formula & symmetry & system & method & remark & result \\
\hline
Hf$_2$NbS$_{10}$Zr$_2$ & No. 156 & neutral point defect V$_{S}$ (site 1 of 10), 45 atoms per supercell & DFT-r2SCAN & - & DOS within ~0.4 eV of E$_F$ 0.331 states/eV per atom \\
ordered YCuGe$_{0.5}$Sn$_{0.5}$(11$\bar{2}$0) surface & No. 156 & d$_{slab}$ = 6.5 Å & HISS & - & electron work function 4.17 eV \\
YRuPdSi2 & I-4m2 & neutral H interstitial, 25-atom cell & DFT (LDA) & - & DOS within ~0.4 eV of E$_F$ 0.452 states/eV per atom \\
F$_6$InTiTl & No. 8 & neutral point defect V$_{F}$ (site 3 of 4), 36-atom cell, μ$_i$ = μ$_i$(pure element) & DFT-r2SCAN & - & formation enthalpy 5.04 eV \\
CdO$_3$Sb & No. 146 & - & SevenNet-l3i5 (machine-learned potential) & - & B$_0$ 103 GPa \\
CaAg2Zn2 & I4/mmm & neutral Ag vacancy, 25-atom cell, from the pure elements & DFT-r2SCAN & - & formation enthalpy 0.95 eV \\
PtU(001) surface & No. 63 & d$_{slab}$ = 9.9 Å & BEEF-vdW & - & electron work function 3.87 eV \\
CoFeZn & - & (110) slab, t ≈ 10 Å, outermost Co atoms replaced with Ni & DFT-PBEsol & - & total magnetic moment per atom 1.18 μ_B/atom \\
GaHg$_2$NaO$_4$ & No. 121 & - & DFT (LDA) & - & average volume per atom 14.8 Å3/atom \\
Zr3Co2PtAl3 & P-62m & Rh substituting for Co, 1 in 6 & DFT-r2SCAN & - & substitution energy -1.26 eV \\
K3Na3Cd3SnPb2S12 & C2 & - & TPSSh & - & calculated band gap E$_g$ 2.25 eV \\
SnTe$_8$Ti$_4$ & No. 166 & neutral point defect N$_{i}$, 26 atoms per supercell & DFT (LDA) & - & calculated HOMO-LUMO gap 0.000 eV \\
Ba$_3$Hf$_2$O$_9$Zr & No. 164 & point defect Cl$_{O}$ (next to 1 Hf and 1 Zr), site fraction 1/18 & DFT-r2SCAN & - & calculated width of the largest electronic gap close to E$_F$ 3.737 eV; calculated HOMO-LUMO gap 0.000 eV \\
tetragonal Sr3AsClBr2 & P4/mmm, No. 123 & neutral Cl self-interstitial, 28-atom supercell & DFT-r2SCAN & - & calculated width of the largest electronic gap close to E$_F$ 2.192 eV; calculated HOMO-LUMO gap 0.000 eV \\
ordered Pd$_5$Se$_{0.5}$S$_{0.5}$ & No. 2 & - & DFT-PBEsol & - & heat of formation -0.10 eV per atom \\
MgYTl & P-62m & (10-10) surface, 6.5 Å film & SevenNet-0 (machine-learned potential) & - & surface energy γ 0.83 J m-2 \\
barium cobaltite (BaCoO$_3$) & No. 63 & (100) slab, d$_{slab}$ = 11.4 Å & vdW-DF-C09 & doubtful & electron work function 3.72 eV \\
GeMoZr(001) surface & No. 62 & d$_{slab}$ = 16.6 Å & DFT-PBEsol & - & DOS within ~0.2 eV of E$_F$ 0.552 states/eV per atom \\
BaGa$_3$Ni(100) surface & No. 107 & d$_{slab}$ = 6.6 Å & SevenNet-l3i5 (machine-learned potential) & - & surface energy γ 0.51 J m-2 \\
CGaZr$_2$(11$\bar{2}$0) surface & No. 160 & d$_{slab}$ = 9.9 Å & HISS & - & calculated band gap E$_g$ 0.00 eV \\
ordered CoGa$_{0.8}$Al$_{0.2}$(110) surface & No. 123 & d$_{slab}$ = 4.0 Å & HSEsol & doubtful: it includes the strain energy of another functional's geometry & surface energy γ 1.23 J m-2 \\
Fe$_4$Pd$_3$Pt & No. 65 & neutral point defect V$_{Pd}$ (site 2 of 3), 32 atoms per supercell & DFT-r2SCAN & - & DOS within ~0.4 eV of E$_F$ 0.641 states/eV per atom; near-E$_F$ spin polarization -59.37 %; net spin magnetic moment per cell 55.14 μB; largest single-site spin moment (m$_{max}$) 3.190 μB \\
potassium carbodiimide (K$_2$CN$_2$) & No. 12 & (100) slab, d$_{slab}$ = 5.4 Å & DFT-HSE06 & - & surface energy γ 0.23 J m-2 \\
Pd8CuGe2 & Immm & (001) surface, 17.2 Å film & DFT-PBEsol & - & DOS within ~0.2 eV of E$_F$ 0.545 states/eV per atom \\